Calculated properties

the gas-phase dissociation InF2(OH) → InF2 + OH / r²SCAN-D4//ωB97X-D3(BJ) (remark: not checked against measurements) / bond dissociation energy (BDE) at 0 K: 3.24 eV
gas-phase dissociation Co(MeCp)(CO) → Co(CO) + MeCp / PBE0-D3(BJ)//ωB97X-D3(BJ) (remark: not checked against measurements) / bond dissociation energy (BDE) at 0 K: 3.76 eV
the gas-phase dissociation SeMe → Se + CH3 / r²SCAN-D4//ωB97X-D3(BJ) (remark: not checked against measurements) / bond dissociation energy (BDE) at 0 K: 2.62 eV
the gas-phase dissociation IrHCl2 → IrHCl + Cl / r²SCAN-D4//ωB97X-D3(BJ) (remark: not checked against measurements) / bond dissociation energy (BDE) at 0 K: 4.12 eV
gas-phase MoI homolysis to Mo and I / ωB97M-V//ωB97X-D3(BJ) (remark: not checked against measurements; includes a large, rough spin-orbit shift) / bond dissociation energy (BDE) at 0 K: 2.57 eV
gas-phase dissociation SeHEt → SeH + C2H5 / r²SCAN-D4//ωB97X-D3(BJ) (remark: not checked against measurements) / bond dissociation energy (BDE) at 0 K: 2.43 eV
gas-phase GeH₃I fragmenting into GeH₂I and atomic hydrogen / PBE0-D3(BJ)//ωB97X-D3(BJ) (remark: not checked against measurements) / bond dissociation energy (BDE) at 0 K: 3.30 eV
the gas-phase dissociation MeNO2 → CH2NO2 + H, parent molecule: nitromethane / CCSD(T)//ωB97X-D3(BJ) (remark: not checked against measurements) / bond dissociation energy (BDE) at 0 K: 4.30 eV
removal of PH₃ from gaseous SnF₄(PH₃) to leave SnF₄ / ωB97M-V//ωB97X-D3(BJ) (remark: not checked against measurements) / bond dissociation energy (BDE) at 0 K: 0.53 eV
gas-phase MnBr homolysis to Mn and Br / PBE0-D3(BJ)//ωB97X-D3(BJ) (remark: not checked against measurements; includes a large, rough spin-orbit shift) / bond dissociation energy (BDE) at 0 K: 3.19 eV
gas-phase dissociation AlMe3(thf) → AlMe2(thf) + CH3, thf: tetrahydrofuran / PBE0-D3(BJ)//ωB97X-D3(BJ) (remark: not checked against measurements) / bond dissociation energy (BDE) at 0 K: 3.52 eV
the gas-phase dissociation TiF2(NMe2) → TiF(NMe2) + F / B2GP-PLYP-D3(BJ)//ωB97X-D3(BJ) (remark: not checked against measurements) / bond dissociation energy (BDE) at 0 K: 6.56 eV
gas-phase PH₂(CF₃) fragmenting into PH(CF₃) and atomic hydrogen / ωB97M-V//ωB97X-D3(BJ) (remark: not checked against measurements) / bond dissociation energy (BDE) at 0 K: 3.52 eV
gas-phase dissociation Y(MeCp)2 → Y(MeCp) + MeCp / PBE0-D3(BJ)//ωB97X-D3(BJ) (remark: not checked against measurements; a ground state's spin is unsure) / bond dissociation energy (BDE) at 0 K: 4.18 eV
removal of NH₃ from gaseous SiF₄(NH₃) to leave SiF₄ / ωB97M-V//ωB97X-D3(BJ) (remark: not checked against measurements) / bond dissociation energy (BDE) at 0 K: 0.32 eV
the gas-phase dissociation MgCp → Mg + Cp / CCSD(T)//ωB97X-D3(BJ) (remark: not checked against measurements) / bond dissociation energy (BDE) at 0 K: 1.99 eV
removal of CF₃ from gaseous SiH₃(CF₃) to leave SiH₃ / CCSD(T)//ωB97X-D3(BJ) (remark: not checked against measurements) / bond dissociation energy (BDE) at 0 K: 3.64 eV
removal of SH from gaseous ZrH₃(SH) to leave ZrH₃ / CCSD(T)//ωB97X-D3(BJ) (remark: not checked against measurements) / bond dissociation energy (BDE) at 0 K: 4.06 eV
gas-phase dissociation n-C5H12 → nPr + C2H5, parent molecule: pentane / B2GP-PLYP-D3(BJ)//ωB97X-D3(BJ) (remark: not checked against measurements) / bond dissociation energy (BDE) at 0 K: 3.60 eV
the gas-phase dissociation SiMe(OEt)3 → Si(OEt)3 + CH3 / PBE0-D3(BJ)//ωB97X-D3(BJ) (remark: not checked against measurements) / bond dissociation energy (BDE) at 0 K: 3.99 eV
removal of AsH₃ from gaseous WCl₅(AsH₃) to leave WCl₅ / B2GP-PLYP-D3(BJ)//ωB97X-D3(BJ) (remark: not checked against measurements) / bond dissociation energy (BDE) at 0 K: 0.70 eV
gas-phase GaCl₃(AsH₃) fragmenting into GaCl₂(AsH₃) and atomic chlorine / B2GP-PLYP-D3(BJ)//ωB97X-D3(BJ) (remark: not checked against measurements) / bond dissociation energy (BDE) at 0 K: 4.33 eV
gas-phase dissociation c-C4F7 → C4F6 (SMILES FC1(F)[C]C(F)(F)C1(F)F) + F, parent molecule: heptafluorocyclobutyl radical / PBE0-D3(BJ)//ωB97X-D3(BJ) (remark: not checked against measurements) / bond dissociation energy (BDE) at 0 K: 5.23 eV
gas-phase dissociation ZrCl3(OSiMe3) → ZrCl2(OSiMe3) + Cl / B2GP-PLYP-D3(BJ)//ωB97X-D3(BJ) (remark: not checked against measurements) / bond dissociation energy (BDE) at 0 K: 5.07 eV